Calculations on a single Nb adatom on the Cu(100) surface (non-reacted adsorption configuration) with RPBE (remark: the same calculation in r2SCAN+rVV10 missed its lab check) yield an adatom adsorption energy vs. free atom, sign chosen so that positive means bound of 3.22 eV.
Calculations on a chlorine interstitial defect (Cl_{i}) in Si-I (charge 0, spin 1/2, about C2 symmetry, nucleus: Cl with 2 Si at 2.17 Å, part of the defect, 2.17 Å from the atom with the most spin) with PBEsol on HSE06 geometries (remark: the cell is far too small for this state; sensitive to the k-mesh) yield a ³⁵Cl nuclear quadrupole coupling constant e²qQ/h of -33.7 MHz and a Voronoi spin population of the atom of 0.005 electrons.
Calculations on the aqueous cleavage of the In-O bond of InF2(H2O)-OIn(OH)2(H2O) (a cluster model of In2O3) by HF2⁻ (3 further explicit waters, etchant at 1 mol/L, a path on which the metal first binds the new group) with PBE0-D3(BJ)/SMD//B3LYP-D4 (remark: this method missed its lab check; the metal has fewer neighbors than in many solids, so may react far more easily than its film; the metal may hold too few waters; ωB97M-V's barriers on metals are below measured ones; forms with a further bridge, which can be much lower, were left out) yield a free energy of activation ΔG_act (25 °C, max. rise from reactants or any prior minimum) of 49.6 kJ/mol and a log10 of the per-bond transition state theory rate in s⁻¹ at 25 °C in 1 M etchant of 4.1.
Calculations on a surface O atom (bonded to H and Hf, and to Al of the adsorbate; 0.3 Å above the adsorbate-free surface's top heavy atom) beside intact adsorbed AlMeCl2 on monoclinic HfO2(-111) hydroxylated to 2.3 bridged and 2.3 terminal OH groups/nm² (coverage = 0.76/nm2) with r2SCAN ΔSCF on r2SCAN+rVV10 geometries (remark: its lab check passed, but had no case like this; a bond of the surface opens) yield a binding energy Eb of the oxygen 1s level with respect to the vacuum level of the surface without adsorbates (calibrated to one measured line) of 536.96 eV, a ΔEB(O 1s) relative to the substrate line of 1.76 eV, an O 1s CLS in the initial-state approximation, relative to the substrate peak of 0.34 eV and a core-hole screening contribution to the O 1s BE shift relative to the substrate signal of 1.42 eV.
Calculations on an ordered monolayer of the thiol C18H38S (R-SH → RS* + ½ H2, R = octadecyl) on clean Co(0001) (molecules packed at 4.76 per nm², 1 to a cell) with r2SCAN+rVV10 on rev-vdW-DF2 geometries (remark: not checked against measurements; uncertain by about 0.2 μB) yield a change in slab spin moment due to the molecular overlayer (ferromagnetic state) of 0.0 μB per molecule.
Calculations on interstitial fluorine in amorphous gallium zinc oxide (Ga:Zn = 1:2) (site where it relaxes to a fluoride ion in the -1 charge state, d(F–Zn) = 2.06, 2.12, 2.12 Å, EF = EC, μ_F = ½E(F2)) with r2SCAN (remark: a learned potential made the glass; not checked against measurements; one site in one model) yield an E^f (q = -1) of -3.64 eV.
With r2SCAN, we obtain for an O atom (bonded to 1 Ga and 3 Zn; 2.87 Å from the defect) at interstitial H (charge -1; as H on metal; nearest metals Zn at 1.7 Å, Zn at 1.7 Å, Ga at 2.9 Å, Zn at 3.2 Å and Zn at 3.2 Å) in amorphous Ga-Zn mixed oxide with a molar Ga-to-Zn ratio of 1:5 (remark: such values missed their lab check; a learned potential made the glass; usually not the lowest form at this charge) a C_Q(¹⁷O) of 1.56 MHz and a quadrupolar asymmetry of 0.81.
With ωB97M-V//ωB97X-D3(BJ), we obtain for the gas-phase ligand exchange Ti(CH3)2CpCl + Al(CH3)3 → Ti(CH3)3Cp + Al(CH3)2Cl (remark: not checked against measurements) a molar reaction enthalpy ΔrH at T = 298 K of 29.4 kJ/mol, a Gibbs free energy of reaction at 100 °C and 1 bar of 22.2 kJ/mol, a Gibbs free energy of reaction at 200 °C and 1 bar of 20.0 kJ/mol, a Gibbs free energy of reaction at 300 °C and 1 bar of 17.8 kJ/mol and a Gibbs free energy of reaction at 400 °C and 1 bar of 15.5 kJ/mol.